DFT results

| Formula | Case | Method | Remark | Stable charge state q for any EF in the a-In₃GaZn₂O₈ gap [e] |
|---|---|---|---|---|
| Si substituting for In near the a-HfO₂/a-In₃GaZn₂O₈ interface | 3.3 Å from interface 1 on the amorphous In₃GaZn₂O₈ side | DFT-r2SCAN | one site in one model; shallow levels aren't counted | 1 |
| an O vacancy with added Cl near the interface of amorphous Al2O3 on amorphous In3GaZn2O8 | 0.4 Å into the amorphous Al2O3 from interface 1 | HISS | one site in one model; shallow levels aren't counted | 1 |